r2SCAN+rVV10 predicts that acetylacetone (enol) adsorbed on bare wurtzite ZnO(10-10) (intact molecule, surface coverage 0.75 nm^-2) (remark: at best metastable, as a reacted form is lower in r2SCAN+rVV10) has a largest change in O-H bond length on adsorption of -0.047 Å.

r2SCAN+rVV10 predicts that the enol form of acetylacetone adsorbed on the clean GaN(10-10) surface (intact molecule, surface coverage 1.01 nm^-2) (remark: at best metastable, as a reacted form is lower in r2SCAN+rVV10) has a largest change in O-H bond length on adsorption of -0.028 Å.